When NO/NiAl(100) adlayer system with Al termination (supercell area of 1.0 nm²) is calculated with r²SCAN+rVV10//rev-vdW-DF2 (remark: not checked against measurements; the surface itself rearranges; a forced packing, past saturation), the mean adsorption energy per adsorbate (negative if bound) (14.1 per nm²) is -2.19 eV.
We ran rev-vdW-DF2 on AlF/Ir(100) (supercell area of 1.19 nm²) (remark: not checked against measurements; lies above a mixture of thinner and denser layers in rev-vdW-DF2) and found that its mean adsorption energy per adsorbate (negative if bound) (5.0 per nm²) is -4.17 eV.